| Formula | Symmetry | System | Theory | Result |
|---|---|---|---|---|
| orthorhombic Mn₂TcC | Pnma | double counting: fixed, bands: pbesol, kelvin: 600 | PBEsol+DMFT at 600 K with a fixed double counting | magnetic-ion PDOS normalized to the total DOS at the poorer DMFT gap edge (0 when the gap is absent or determined by a wide band) 0.00 % |
| orthorhombic MoNiO₃ | Cmcm | - | r2SCAN+U | theoretical density 6.55 g/cm³; decomposition energy (negative if stable) 11 meV/atom |
| trigonal Al₃Pd₂Fe | P3̄m1 | - | r²SCAN | volume 13.6 A^3/atom |
| triclinic RhAg₂SiSe₅ | P1̄ | - | r2SCAN+rVV10 | theoretical density 6.00 g/cm³; decomposition energy (negative if stable) 145 meV/atom; cohesive energy per atom 3.64 eV per atom |
| tetragonal FeNaAs | P4/nmm | - | r²SCAN | relative energy of the half-Heusler phase 428 meV/atom |
| half-Heusler SnAuY | F4̄3m | - | r²SCAN | E_f -0.96 eV per atom |
| SrCaFeNbO6 | C2/c | - | r²SCAN | volume 12.1 A^3/atom |
| triclinic V₃Al₂GaO₁₂ | P1̄ | (011̄)-oriented surface | r²SCAN | ionization potential 7.21 eV |